Computed values

Compound & Case & Functional & Remark & Result \\
\hline
bare Mo(110) slab & MoO2Cl2 adsorbed on a full inhibitor layer of CF3C2H4SH (bound by CF3C2H4SH → C3H4SF3* + ½ H2; 5.9 per nm²), 1.54 nm² cell & optB88-vdW//r²SCAN+rVV10 & not checked against measurements; it binds more strongly between the inhibitors; its electronic state is in doubt & energy change on adsorption of the intact molecule (negative if bound) -0.39 eV \\
bare Ru(10$\bar{1}$0) slab & reaction MoOCl4 → MoOCl3* + Cl*, 0.92 nm² cell, gas at 10 Pa & transition-state theory on r²SCAN+rVV10 & this method missed its lab check on sticking probabilities; a bond of the adsorbed molecule is much longer than in the gas; other bonds change too; r2SCAN+rVV10's magnetism here may be an artefact & Arrhenius activation energy of the reaction from the adsorbed state at 250 °C 0.18 eV; base-10 logarithm of the Arrhenius A factor for reaction from the adsorbed precursor state in s⁻¹ at 250 °C 12.7; common logarithm of the forward reaction rate coefficient (per second, from the adsorbed state) at 250 °C 11.0 \\
bare W(110) slab & reaction [C6H5N]H* + Mo(NtBu)2(NMe2)2 → [C6H5N]Mo(NtBu)2(NMe2)* + HNMe2 (Mo(NtBu)2(NMe2)2 = bis(tert-butylimido)bis(dimethylamido)molybdenum) at a full inhibitor layer of aniline (bound by aniline → C6H6N* + ½ H2; 2.7 per nm²), less one molecule per cell,, 1.48 nm² cell, gas at 10 Pa & transition-state theory on rev-vdW-DF2//r²SCAN+rVV10 & not checked against measurements; with estimated vibrations & Arrhenius activation energy of the reaction from the adsorbed state at 250 °C 0.62 eV; common logarithm of the forward reaction rate coefficient (per second, from the adsorbed state) at 250 °C 3.3; log k$_b$ (base 10, backward reaction, s⁻¹) at 250 °C 8.6; log10 of the probability of reaction per gas-surface collision at 250 °C -7.5 \\
Si(100)-(2×1), with one OH and one H on each dimer, and every OH on the same side of the row & MoCl5 adsorbed, 1.18 nm² cell, gas at 10 Pa & transition-state theory on rev-vdW-DF2//r²SCAN+rVV10 & not checked against measurements; a lower, reacted state exists; includes a surface proton's move & log10(θ) at adsorption-desorption equilibrium for the intact molecule, 250 °C, reactions ignored -0.5 \\
amorphous SiO$_2$ surface bearing 4.1 OH groups per nm² & tricarbonyl(trimethylenemethane)ruthenium adsorbed on a full inhibitor layer of (dimethylamino)dimethyl(octyl)silane (bound by SiMe2(nOct)(NMe2) + H* → SiC10H23* + C2H7N; 2.8 per nm²), 1.45 nm² cell, gas at 10 Pa & transition-state theory on ωB97M-V//r²SCAN+rVV10 & not checked against measurements; one patch of a glass that a learned potential made; the slab has a lower form; with estimated vibrations & log10(θ) at adsorption-desorption equilibrium for the intact molecule, 250 °C, reactions ignored -6.2 \\
wurtzite CoO(0001) with 5.7 bridging OH per nm² (a model of cobalt's native oxide) & reaction O-H* + Mo(PhEt)2 → O-Mo(PhEt)(PhEt·H)* (Mo(PhEt)2 = bis(ethylbenzene)molybdenum), 1.40 nm² cell & rev-vdW-DF2//r²SCAN+rVV10 & r2SCAN+rVV10 missed its lab check on barriers; a lower path may exist; this method nearly closes the oxide's gap & reaction barrier from the adsorbed state 1.68 eV; E$_{TS}$ relative to the separated reactants 0.78 eV \\
amorphous HfO$_2$ surface bearing 6.7 OH groups per nm² & MoCl5 adsorbed on a full inhibitor layer of acetylacetone (enol) (bound by Hacac + OH* → C5H7O2* + H2O; 3.3 per nm²), 1.19 nm² cell, gas at 10 Pa & transition-state theory on optB88-vdW//r²SCAN+rVV10 & not checked against measurements; an electron may have moved between the precursor and the surface; one patch of a glass that a learned potential made; the adsorbed precursor is ionized, so this holds only at about one per cell; with estimated vibrations & log10(θ) at adsorption-desorption equilibrium for the intact molecule, 400 °C, reactions ignored -5.1 \\
TiN(100) (clean surface) & reaction [C4H9S]* + TiI4 → I* + [C4H9S]TiI3 at a full inhibitor layer of butanethiol (bound by BuSH → C4H9S* + ½ H2; 5.6 per nm²), 1.78 nm² cell & optB88-vdW//r²SCAN+rVV10 & not checked against measurements; its electronic state is in doubt; the reference layer relaxed to a lower form; the top may be a constrained point on the way into the layer & E$_{TS}$ relative to the separated reactants 3.41 eV \\
amorphous Al$_2$O$_3$ surface bearing 7.2 OH groups per nm² & reaction C8H17S* + H2 → OctSH + H* at a full inhibitor layer of 1-octanethiol (bound by OctSH + OH* → C8H17S* + H2O; 4.5 per nm²), 1.11 nm² cell, gas at 10 Pa & transition-state theory on r²SCAN+rVV10 & this method missed its lab check on layers' densities and losses; one patch of a glass that a learned potential made; the slab has a lower form & decadic logarithm of the rate constant for release of the gaseous product from the surface in s⁻¹ at 250 °C 10.6; log10 of the probability of reaction per gas-surface collision at 250 °C -16.3 \\
Si0.5Ge0.5(100)-(2×1), with one H on each dimer atom & (tert-butyl)phosphine adsorbed, 1.22 nm² cell & transition-state theory on optB88-vdW//r²SCAN+rVV10 & not checked against measurements; one random arrangement of the alloy & log10(k$_{des}$/s⁻¹) for molecular desorption at 150 °C 11.9; log10(k$_{des}$/s⁻¹) for molecular desorption at 250 °C 12.7 \\
hydroxylated wurtzite ZnO(0001), with 5.6 bridging OH per nm² & reaction HfCl4 → HfCl3* + Cl* at a full inhibitor layer of aniline (bound by aniline + OH* → C6H6N* + H2O; 4.9 per nm²), less one molecule per cell,, 1.44 nm² cell, gas at 10 Pa & transition-state theory on rev-vdW-DF2//r²SCAN+rVV10 & not checked against measurements; a product has no bond to the surface, and might desorb; a surface atom is drawn up, over an unknown barrier; from a constrained structure, not a true saddle; other bonds change too; the polar slab has an unscreened field; the top may be a constrained point on the way into the layer; with estimated vibrations & log k$_b$ (base 10, backward reaction, s⁻¹) at 250 °C -7.3 \\
native-oxide model for ruthenium consisting of a disordered RuO$_2$ layer on Ru(0001) with 3.8 OH per square nanometre & reaction O-H* + Ru(tmm)(CO)3 → O-Ru(CO)3(tmm·H)* (Ru(tmm)(CO)3 = tricarbonyl(trimethylenemethane)ruthenium) at a full inhibitor layer of (dimethylamino)trimethylsilane (bound by SiMe3(NMe2) + H* → SiC3H9* + C2H7N; 2.5 per nm²), 1.57 nm² cell, gas at 10 Pa & transition-state theory on rev-vdW-DF2//r²SCAN+rVV10 & not checked against measurements; a surface atom is drawn up, over an unknown barrier; from a constrained structure, not a true saddle; its electronic state is in doubt; one patch of a glass that a learned potential made; the product can fall back, so it assumes a further step that takes 1 s; the true top may be higher; with estimated vibrations & log10 of the net rate per site in s⁻¹ at 150 °C, ignoring competing reactions -26.8 \\
bare Cu(110) slab & reaction [C4H9S]* + MoCl5 → Cl* + [C4H9S]MoCl4 at a full inhibitor layer of butanethiol (bound by BuSH → C4H9S* + ½ H2; 5.6 per nm²), less one molecule per cell,, 1.08 nm² cell, gas at 10 Pa & transition-state theory on optB88-vdW//r²SCAN+rVV10 & not checked against measurements; from a constrained structure, not a true saddle; the adsorbed precursor is ionized, so this holds only at about one per cell; the top may be a constrained point on the way into the layer; with estimated vibrations & log10 of the net rate per site in s⁻¹ at 250 °C, ignoring competing reactions -2.7; log10 of the net rate per site in s⁻¹ at 400 °C, ignoring competing reactions 2.2; log10 of the net rate per site in s⁻¹ at 550 °C, ignoring competing reactions 3.8 \\
amorphous TiO$_2$ surface bearing 4.1 OH groups per nm² & reaction Ru(cymene)(chd) → Ru(cymene)* + chd (Ru(cymene)(chd) = (1,3-cyclohexadiene)(p-cymene)ruthenium), 1.46 nm² cell, gas at 10 Pa & transition-state theory on HSE06-D3(BJ)//r²SCAN+rVV10 & r2SCAN+rVV10 missed its lab check on sticking probabilities; a higher saddle may lie on the way; a lower path may exist; a spin crossing wasn't calculated; one patch of a glass that a learned potential made; the saddle covers only part of the step & log10 of the net rate per site in s⁻¹ at 150 °C, ignoring competing reactions -6.0; log10 of the net rate per site in s⁻¹ at 250 °C, ignoring competing reactions -2.2; log10 of the net rate per site in s⁻¹ at 350 °C, ignoring competing reactions -1.6; log10 of the net rate per site in s⁻¹ at 450 °C, ignoring competing reactions -1.3 \\
a-Si$_3$N$_4$ (F: 4.3 nm⁻², NH: 4.3 nm⁻²) & reaction N-H* + Ru(EtCp)2 → N-Ru(EtCp)* + EtCpH (Ru(EtCp)2 = bis(ethylcyclopentadienyl)ruthenium), 1.16 nm² cell, gas at 10 Pa & transition-state theory on ωB97M-V//r²SCAN+rVV10 & r2SCAN+rVV10 missed its lab check on sticking probabilities; crowded by its periodic images; its edge-sharing tetrahedra may be unusually reactive; one patch of a glass that a learned potential made; the product can fall back, so it assumes a further step that takes 1 s; the slab has a lower form & log10 of the net rate per site in s⁻¹ at 150 °C, ignoring competing reactions -23.9; log10 of the net rate per site in s⁻¹ at 250 °C, ignoring competing reactions -18.8; log10 of the net rate per site in s⁻¹ at 350 °C, ignoring competing reactions -15.7; log10 of the net rate per site in s⁻¹ at 450 °C, ignoring competing reactions -13.6 \\
bare CoSi2(111), ending in a Si-Co-Si trilayer versus amorphous Si3N4 with 4.3 NH2 and 4.3 NH per nm² & initial uptake of MoF6 with no inhibitor, precursor at 10 Pa & transition-state theory on rev-vdW-DF2//r²SCAN+rVV10 (no better than guessing on published processes) & this method missed its lab check on sticking probabilities; first steps on ideal surfaces, not a film's selectivity; one patch of a glass that a learned potential made; the limits are for a further step that takes 1 s or no time; the slab has a lower form; this approach missed its lab check on selectivity; uptake on CoSi2(111) may be too high & lower limit of log10 of the uptake rate on CoSi$_2$(111) over that on Si$_3$N$_4$ at 550 °C 0.6; upper limit of the common logarithm of the ratio of the uptake rate on the (111) surface of CoSi$_2$ to that on Si$_3$N$_4$ at 550 °C 3.3 \\